Computed values

formula	space group	theory	plasma energy ħω_p [eV]	vF,rms [×10⁵ m/s]	ρ0 × λ [×10⁻¹⁶ Ω m²]	smallest principal plasma frequency [eV]	largest intraband plasma frequency [eV]	resistivity–mean free path product along the best axis [×10⁻¹⁶ Ω m²]
Ti2Ni9Pd intermetallic	P4/mmm	r2SCAN meta-GGA	3.34	2.38	13.6	1.94	3.86	10.4
AgZnIn2 intermetallic	Amm2	r2SCAN meta-GGA	8.10	13.1	10.2	7.27	8.76	8.76
Sc2CuAs (scandium copper arsenide)	P21/m	r2SCAN meta-GGA	2.93	2.85	17.7	2.35	3.26	14.0
Zr4PdPt intermetallic	Cmmm	r2SCAN meta-GGA	4.15	5.17	15.4	3.85	4.55	13.3